DFT results

compound, space group, system, functional, remark, result, experiment
LaYPt4Ga4, "P4mm, #99", -, PBE, doubtful, density of states at the Fermi level 0.642 states/eV per atom, -
TaWTi, "P3m1, #156", -, r²SCAN, -, D(E) averaged from about 0.2 eV below to about 0.2 eV above E_F 1.136 states/eV per atom; ⟨v_F⟩ 3.134 10⁵ m/s, -
Gd4IrGa12, "Im-3m, #229", -, PBE+U, -, ΔE_f -0.59 eV/atom, -
Pt3S3Te2Se, -, "2D sheet, -1% in-plane biaxial strain", LDA, doubtful, electron affinity 4.15 eV, -
HfIrGe2Si2, "C2, #5", under an applied pressure of 5 GPa, PBEsol, -, D(E) averaged from about 0.2 eV below to about 0.2 eV above E_F 0.479 states/eV per atom, -
W3MoS7Te, -, 2D sheet, PBE, -, calculated energy gap 1.63 eV, -
LiPS2, P-3m1, -, MACE-MPA-0 (machine-learned potential), -, atomic volume 17.0 Å3/atom, -
Ni2Bi3Sb, P21, -, PBE, -, atomic volume 23.0 Å3/atom, -
WMoO6, "P21, #4", uniaxial strain ε = +3% along [010], PBE, -, energy difference ΔE with respect to the unstrained lattice 2.741 meV/atom; longitudinal stress in uniaxial tension (+) or compression (−) 2.127 GPa, -
RuNi2Si6, "Immm, #71", -, PBE, -, atomic volume 14.0 Å3/atom, -
SnGeSi4, P3m1, -, GFN1-xTB (tight binding), -, lowest optical phonon frequency at Γ (imaginary shown as negative) 42.37 cm⁻¹, -
SnS, "Pnma, #62", uniaxial strain ε = +2% along [001], HSE06@PBE, "doubtful: the k-points may have missed a band edge, or a crossing of bands", calculated energy gap 1.02 eV, "unstrained SnS (orthorhombic, Pnma): band gap = 1.1 eV (approximate)"
TaAs, I41md, -, SevenNet-l3i5 (machine-learned potential), -, Hill-averaged shear modulus G_H 72.45 GPa; Hill-averaged Young's modulus 192.8 GPa; single-crystal elastic constant C11 286.4 GPa; single-crystal elastic constant C12 185.0 GPa; single-crystal elastic constant C13 146.4 GPa; single-crystal elastic constant C33 214.4 GPa, -
Ge11C, P3m1, +1.6% biaxial strain in the (0001) plane, SCAN, -, D(E) averaged from about 0.4 eV below to about 0.4 eV above E_F 0.080 states/eV per atom, -
SnSi2Ge3, "P3m1, #156", -0.5% biaxial strain parallel to (0001), r2SCAN+rVV10, -, atomic volume 23.4 Å3/atom, -
HfZrO4, P21/c, -, PW91, doubtful: it includes the strain energy of another functional's geometry, energy per atom referenced to the R-3m structure -39.61 meV/atom, -